Q: What does r²SCAN ΔSCF on r²SCAN+rVV10 geometries give for a surface Zr atom (bonded to 6 O and H; 1.8 Å below the adsorbate-free surface's top heavy atom) beside intact adsorbed SiH2(NHtBu)2 on monoclinic ZrO2(-111) hydroxylated to 4.5 bridged OH groups/nm² (adsorbed at a surface density of 0.75 × 10¹⁴ per cm²) (remark: its lab check passed, but had no case like this; its calibration, in a metal, may not carry over; a bond of the surface opens; less sure for a transition metal in a compound)?
A: The Zr 3d5/2 binding energy (referenced to the vacuum level of the adsorbate-free surface, calibrated to one measured line) is 186.15 eV.